Q: What does rSCAN give for SrIr₂O₆ [P-31m]?
A: The theoretical E_gap is 0.0 eV.

Task: estimate the hybrid DFT (HSE06) result for CaZrO₃ (calcium zirconium oxide) [R-3c].
Answer: theoretical E_gap 5.5 eV